DFT results

In2GaBSbP3 (space group #25) was studied in PBEsol+D3 (remark: doubtful: it includes the strain energy of another functional's geometry), where its energy of mixing from In2GaBSb4 and In2GaBP4 in the Pmm2 structure equals 1.810 meV/atom. In2GaBSb2P2 (space group Pmm2) was studied in optB88-vdW (remark: doubtful: it includes the strain energy of another functional's geometry), where its energy of mixing from In2GaBSb4 and In2GaBP4 in the Pmm2 structure equals 79.22 meV/atom.